HSE06 + SOC predicts that electrons in Na2MgAlF7 (Imma) has a Seebeck coefficient α for a doping density of 1e+18/cm³ at 900 K of -565 μV/K, a Seebeck coefficient α for a doping density of 1e+19/cm³ at 900 K of -368 μV/K and a Seebeck coefficient α for a doping density of 1e+20/cm³ at 900 K of -181 μV/K. r2SCAN predicts that orthorhombic Ca3AlN3 (Cmce) (T = 600 K) has a κ_lat (a axis) of 2.2 W/m-K, a lattice thermal conductivity along [010] of 2.9 W/m-K and a κL,c of 2.5 W/m-K. r2SCAN predicts that monoclinic Ba2SrUO6 (P2_1/c) has an average Ba vibrational frequency ωav of 94 1/cm, an average Sr vibrational frequency ωav of 154 1/cm, an average U vibrational frequency ωav of 168 1/cm and an average O vibrational frequency ωav of 334 1/cm. r2SCAN gives SrSc2F8 (C2/m) a cV(298 K) of 0.699 J/(g K).